At the r2SCAN+rVV10 level, EtOH adsorbed on hydroxylated β-Ga2O3(010), with 5.8 terminal OH and 5.8 bridging OH per nm² (coverage 0.73 per nm², intact) shows a length of the shortest adsorbate-to-surface O-Ga bond of 2.11 Å, a H-bond distance (shortest), adsorbate O-H donor, H···O acceptor of 1.77 Å, a largest-magnitude change in O-H bond length on adsorption (signed) of 0.025 Å and a largest-magnitude change in C-O bond length on adsorption (signed) of 0.020 Å. At the r2SCAN+rVV10 level, OH adsorbate on a clean GaN(10-10) substrate (intact molecule, surface coverage 1.01 nm^-2) shows a length of the shortest adsorbate-to-surface O-Ga bond of 1.79 Å and a largest-magnitude change in O-H bond length on adsorption (signed) of -0.008 Å. According to r2SCAN+rVV10, H2O adsorbate on a clean GaSb(110) substrate (intact molecule, surface coverage 0.63 nm^-2) has a length of the shortest adsorbate-to-surface O-Ga bond of 2.17 Å and a largest-magnitude change in O-H bond length on adsorption (signed) of 0.015 Å. According to r2SCAN+rVV10, acetic acid adsorbed on amorphous InGaZnO4 with 6.9 OH per nm² (intact molecule, surface coverage 0.86 nm^-2) (remark: one small patch, and a learned potential made the glass; the surface is metastable, as it has a lower form) has a length of the shortest adsorbate-to-surface O-Ga bond of 2.17 Å, a H-bond distance (shortest), adsorbate O-H donor, H···O acceptor of 1.38 Å, a largest-magnitude change in O-H bond length on adsorption (signed) of 0.110 Å, a largest-magnitude change in C-O bond length on adsorption (signed) of -0.060 Å and a largest-magnitude change in C-H bond length on adsorption (signed) of 0.008 Å. At the r2SCAN+rVV10 level, adsorbed O atom on the bare (110) surface of GaAs (coverage of 0.74 nm⁻²) (remark: a bond of the surface opens) shows a length of the shortest adsorbate-to-surface O-Ga bond of 1.80 Å and a length of the shortest adsorbate-to-surface O-As bond of 1.80 Å.